r2SCAN+rVV10 gives tetragonal Y2ZrN2S2 (space group I4/mcm) a ΔEf of -1.97 eV per atom.

r2SCAN+rVV10 gives Cu2Mo2S5 (space group P-1) a ΔEf of -0.71 eV per atom.

r2SCAN gives CuNbO4 (space group P21/c) a ΔEf of -1.80 eV per atom.

r2SCAN+rVV10 predicts that Hf2O3Se (space group P21/m) has a ΔEf of -3.21 eV per atom.

r2SCAN gives NbVAsP (space group P21/m) a ΔEf of -0.82 eV per atom.

r2SCAN+rVV10 gives monoclinic BiInWSe5 (space group C2/m) a ΔEf of -0.22 eV per atom.

r2SCAN predicts that ThCr2Si2 (space group I4/mmm) has a ΔEf of -0.57 eV per atom.

r2SCAN predicts that orthorhombic SrCd2O3 (space group Immm) has a ΔEf of -1.82 eV per atom.

r2SCAN gives orthorhombic BaCaSi (space group Pnma) a ΔEf of -0.54 eV per atom.

r2SCAN predicts that Rh2IrSn (space group Pmmn) has a ΔEf of -0.14 eV per atom.

r2SCAN+U predicts that triclinic Zn2Ni2O5 (space group P-1) has a ΔEf of -1.27 eV per atom.

r2SCAN predicts that orthorhombic NiCo2S6 (space group Pbca) has a ΔEf of -0.44 eV per atom.